Q: What does HSE06 hybrid DFT give for AgAuHgO₄ (P1̄) (remark: doubtful: it includes the strain energy of another functional's geometry)?
A: The ΔH_mix relative to Ag₂HgO₄ (I41/a) and Au₂HgO₄ (I41/a) is -3.608 meV per atom.

Q: What does DFT (PBEsol) give for AgAu3Hg2O8 (P-1)?
A: The ΔH_mix relative to Ag₂HgO₄ (I41/a) and Au₂HgO₄ (I41/a) is -3.654 meV per atom.